First-principles data

DFT-r2SCAN gives orthorhombic CrCo2Os (Cmcm) a ⟨V_Bader⟩(Cr) of 9.4 Å^3, a ⟨V_Bader⟩(Co) of 10.8 Å^3 and a ⟨V_Bader⟩(Os) of 16.7 Å^3.
DFT-r2SCAN gives tetragonal CaRh2PdB (P4/mmm) a ⟨V_Bader⟩(Ca) of 11.7 Å^3, a ⟨V_Bader⟩(Rh) of 18.6 Å^3, a ⟨V_Bader⟩(Pd) of 18.3 Å^3 and a ⟨V_Bader⟩(B) of 6.8 Å^3.